{"compound": "Mn2Ta2O7", "space_group": "C2/m, monoclinic", "system": "point defect P_Ta, substitution level 1/6", "method": "r²SCAN+rVV10", "remark": "not the ground state", "net spin moment of the cell [μB]": 30, "largest spin moment on one atom [μB]": 4.373}
{"compound": "ZrTiTe4", "space_group": "P2/m", "system": "In substituting for Ti, 1 in 4", "method": "PET-OMAD-S (machine-learned potential)", "remark": "doubtful: it includes the strain energy of another functional's geometry", "substitution energy [eV]": 2.14}